Compound  Space group  Theory  Result
RbAuI6  P-1  r²SCAN+rVV10  magnitude of the Au quadrupole coupling constant 173 MHz; highest pure quadrupole resonance frequency of gold 91.2 MHz
PtIrLa2  #164  r2SCAN meta-GGA  magnitude of the Ir quadrupole coupling constant 791 MHz; highest pure quadrupole resonance frequency of iridium 396 MHz; electric field gradient Vzz at Pt -44.0 ×10²¹ V/m²; (Vxx − Vyy)/Vzz at the Pt site 0.00
AuNiTe2  #166  r²SCAN+rVV10  magnitude of the Au quadrupole coupling constant 511 MHz; highest pure quadrupole resonance frequency of gold 255 MHz; electric field gradient Vzz at Te 2.17 ×10²¹ V/m²
Sr2Pd3AuBi4  P-4m2  r²SCAN+rVV10  magnitude of the Au quadrupole coupling constant 17.3 MHz; highest pure quadrupole resonance frequency of gold 8.64 MHz
Rb3MgHg2Cl9  P-3m1  r²SCAN+rVV10  magnitude of the Hg quadrupole coupling constant 4.59 MHz; highest pure quadrupole resonance frequency of mercury 2.30 MHz
Au2Pd2Sr3Ge4  #71  r2SCAN meta-GGA  magnitude of the Au quadrupole coupling constant 29.9 MHz; highest pure quadrupole resonance frequency of gold 16.9 MHz
Ir2Eu2GeC  #71  r2SCAN meta-GGA  magnitude of the Ir quadrupole coupling constant 891 MHz; highest pure quadrupole resonance frequency of iridium 475 MHz
AuGd  #63  r2SCAN meta-GGA  magnitude of the Au quadrupole coupling constant 251 MHz; highest pure quadrupole resonance frequency of gold 126 MHz
AgCaSr2Ba  #123  r2SCAN meta-GGA  magnitude of the Sr quadrupole coupling constant 56.1 MHz; highest pure quadrupole resonance frequency of strontium 9.35 MHz; electric field gradient Vzz at Ca -3.68 ×10²¹ V/m²; (Vxx − Vyy)/Vzz at the Ca site 0.00; magnitude of the Ca quadrupole coupling constant 3.63 MHz; highest pure quadrupole resonance frequency of calcium 0.778 MHz
Ga5Ir2Sr  #71  r2SCAN meta-GGA  magnitude of the Ir quadrupole coupling constant 206 MHz; highest pure quadrupole resonance frequency of iridium 111 MHz
BaCeAuSe2S  Cmcm  r²SCAN+rVV10  magnitude of the Au quadrupole coupling constant 96.2 MHz; highest pure quadrupole resonance frequency of gold 49.9 MHz
IrNiMoV  #47  r2SCAN meta-GGA  magnitude of the Mo quadrupole coupling constant 0.954 MHz; highest pure quadrupole resonance frequency of molybdenum 0.258 MHz